HSE06 (relaxed in HSE06) gives interstitial H in amorphous Sn-Zn oxide (Sn:Zn = 2:1) (mean over sites) (remark: a learned potential made the glass; probably too shallow; leaves out levels buried in the valence band, so may be too shallow) a filled Kohn-Sham level of H relative to the conduction band minimum, charge -1 of -1.84 eV.